{"compound": "SnGeS2Se2", "system": "sheet, +1% uniaxial strain along a shortest lattice vector", "method": "r2SCAN", "computed minimum direct band gap [eV]": 0.728}
{"compound": "GaP", "system": "two-dimensional (2D) nanosheet", "method": "PBE+D3", "electron affinity [eV]": 4.27}